First-principles data

isotropic Eliashberg theory in PBEsol run on ReOs3 (space group P63/mmc) finished: superconducting critical temperature Tc from the isotropic Eliashberg equations = 0.1 K
isotropic Eliashberg theory in PBEsol run on Pt5SnGe (space group P4/mmm) finished: superconducting critical temperature Tc from the isotropic Eliashberg equations = 0.0 K
isotropic Eliashberg theory in PBEsol run on Zr6OsBi2 (space group P-62m) finished: superconducting critical temperature Tc from the isotropic Eliashberg equations = 5.8 K
isotropic Eliashberg theory in PBEsol run on Zr2Cu2Ga (space group P4/mbm) finished: superconducting critical temperature Tc from the isotropic Eliashberg equations = 0.3 K
isotropic Eliashberg theory in PBEsol run on Hf2Nb3H (space group I-4m2) finished: superconducting critical temperature Tc from the isotropic Eliashberg equations = 8.5 K
isotropic Eliashberg theory in PBEsol run on MoReRh2 (space group P4/mmm) finished: superconducting critical temperature Tc from the isotropic Eliashberg equations = 4.2 K
isotropic Eliashberg theory in PBEsol run on Lu2RuZn (space group P4/mmm) finished: superconducting critical temperature Tc from the isotropic Eliashberg equations = 0.1 K
isotropic Eliashberg theory in PBEsol run on Ta2Nb (space group Cmme) finished: superconducting critical temperature Tc from the isotropic Eliashberg equations = 10.0 K
isotropic Eliashberg theory in PBEsol run on Nb2ReTc (space group Fm-3m) finished: superconducting critical temperature Tc from the isotropic Eliashberg equations = 0.0 K
isotropic Eliashberg theory in r2SCAN run on NaSrPt2H6 (space group P4/mmm) finished: superconducting critical temperature Tc from the isotropic Eliashberg equations = 13.3 K
isotropic Eliashberg theory in PBEsol run on CaPtP (space group P63/mmc) finished: superconducting critical temperature Tc from the isotropic Eliashberg equations = 2.7 K
isotropic Eliashberg theory in PBEsol run on BaSrAu2Sb2 (space group P-6m2) finished: superconducting critical temperature Tc from the isotropic Eliashberg equations = 0.0 K